formula  space group  theory  result
Ba₅Si₄  C2/m, #12  DFT (r2SCAN)  theoretical band gap 0.00 eV
Ac₄O₂Se₃F₂  P-3m1, #164  DFT (r2SCAN)  field gradient Vzz (O) -1.83 ×10²¹ V/m²; field gradient's asymmetry (O) 0.00; quadrupole coupling size (O) 1.14 MHz; highest NQR line (O) 0.341 MHz; field gradient Vzz (F) -4.01 ×10²¹ V/m²; field gradient's asymmetry (F) 0.00
CaMg₂Zn₃  P6₃/mmc, #194  DFT (r2SCAN)  quadrupole coupling size (Mg) 3.29 MHz; highest NQR line (Mg) 0.987 MHz
Ag₅Rh₂F₁₂  C2/m, #12  DFT (r2SCAN)  electrons per atom (filled shells, Ag 4d) 9.8; band centre from the valence band top (filled shells, Ag 4d) -1.33 eV; electrons per atom (filled shells, Rh 4d) 7.1; band centre from the valence band top (filled shells, Rh 4d) -2.59 eV; electrons per atom (filled shells, F 2p) 5.6; band centre from the valence band top (filled shells, F 2p) -4.63 eV
Hf₂V₃Rh  R-3m, #166  DFT (r2SCAN)  bulk modulus 184 GPa
Y2PtAs2  P63mc  DFT (r2SCAN)  reflectance (450 nm) 40 %; reflectance (550 nm) 37 %; reflectance (633 nm) 47 %; reflectance (650 nm) 47 %
SrPt₄Bi₁₂  Im-3, #204  r2SCAN+rVV10  mean Bader charge (Sr) 1.39 e; mean Bader charge (Pt) -0.89 e; mean Bader charge (Bi) 0.18 e
CrTaMoO₆  C2/c, #15  r2SCAN+U shifted to the HSE06 gap  refractive index at 589 nm (at 32° from c) 2.43; refractive index at 589 nm (at 33° from a) 2.59; refractive index at 589 nm (along b) 2.81
CrCm₂O₆  C2/c, #15  r2SCAN shifted to the HSE06 gap  refractive index at long wavelengths 2.35; electronic permittivity 5.52; refractive index at 589 nm 2.51; birefringence at long wavelengths 0.025; birefringence at 589 nm 0.037; onset of direct absorption at 1 per μm 2.64 eV
La₃PtGa₃  C2/m, #12  DFT (r2SCAN)  energy of formation -0.85 eV per atom
Ba2Pd(AsO4)2  C2/m  DFT (r2SCAN)  mean electron mass 2.30 electron masses
Rb₂TlTaO₄  I-4, #82  DFT (r2SCAN)  mean electron mass 0.96 electron masses
MnOCl₃  P4₂/mnm, #136  r2SCAN+U+rVV10  net moment 0.40 μB per atom
CsVF₄  P2/c, #13  hybrid DFT (HSE06)  theoretical least direct gap 3.63 eV
L11 PdAg  R-3m, #166  DFT (r2SCAN)  elastic constant (C11) 221 GPa; elastic constant (C12) 103 GPa; elastic constant (C13) 99.2 GPa; elastic constant (C33) 237 GPa; elastic constant (C44) 39.8 GPa; elastic constant (C14) -20.5 GPa
Li₂MgPb  Fm-3m, #225  DFT (r2SCAN)  nearest neighbours (Li–Mg) 2.93 Å; nearest neighbours (Li–Pb) 2.93 Å